Simulation summary

polar tetragonal (P4mm) BaTiO3(001) slab between the (001) faces of two short-circuited vanadium electrodes, 16 cation planes thick, ending in TiO2 below and BaO above, bcc V strained to fit the film, abrupt single-domain model, polarized away from the top interface, at the interface that the polarization points toward by r2SCAN+rVV10 (remark: not checked against measurements; the electrode is strained by up to 5.9%) => interfacial Ba–V contact density (Ba in the film, V in the electrode) 25.4 per nm², minimum Ba(film)–V(electrode) interatomic distance d_min 4.40 Å, average length of interfacial contacts between Ba atoms of the film and V atoms of the electrode 4.40 Å